## amorphous In2O3
r2SCAN results
remark: a learned potential made the glass
mean In-O bond length: 2.179 Å
mean coordination number of In: 5.50
mean coordination number of O: 3.67